Computed values

Q: What does DFT-HSE06 give for cubic N2O4?
A: The calculated band gap is 4.41 eV.

Q: What does r2SCAN+rVV10 give for rhombohedral NaTlPb2Br6 in R3, No. 146?
A: The energy of formation is -1.14 eV/atom.

Q: What does DFT-r2SCAN give for tetragonal Sr2Pt4As2P in I-4m2, No. 119 (remark: metallic, and in good metals electrons carry most of the heat)?
A: The bulk over shear modulus is 4.55, the longitudinal sound speed is 3.79 km/s, the transverse sound speed is 1.56 km/s, the mean sound speed is 1.77 km/s, the Debye temperature is 194 K and the minimum lattice thermal conductivity is 0.52 W/(m K).

Q: What does DFT-r2SCAN give for tetragonal LaZrIr2Al in I-4m2, No. 119?
A: The reflectance (450 nm) is 48 %, the reflectance (550 nm) is 49 %, the reflectance (633 nm) is 45 % and the reflectance (650 nm) is 45 %.

Task: estimate the DFT-r2SCAN result for hexagonal Hf2In in P6_3/mmc, No. 194.
Answer: states at the Fermi level per eV per atom of its element (Hf 5d) 1.31, states at the Fermi level per eV per atom of its element (In 5s) 0.029 and states at the Fermi level per eV per atom of its element (In 5p) 0.23

Q: What does DFT-r2SCAN give for rhombohedral Sc4Hf3ZrN8 in R-3m, No. 166?
A: The permittivity at 633 nm (ε1) is -5.2 and the permittivity at 633 nm (ε2) is 0.87.

Q: What does DFT-r2SCAN give for orthorhombic MgPd14Au in Amm2, No. 38?
A: The nearest neighbours (Pd–Pd) is 2.75 Å, the nearest neighbours (Mg–Pd) is 2.76 Å and the nearest neighbours (Pd–Au) is 2.77 Å.

Q: What does DFT-r2SCAN give for rhombohedral Ca2Cu5Al12 in R-3m, No. 166?
A: The nearest neighbours (Cu–Al) is 2.55 Å, the nearest neighbours (Cu–Cu) is 2.60 Å and the nearest neighbours (Ca–Al) is 3.22 Å.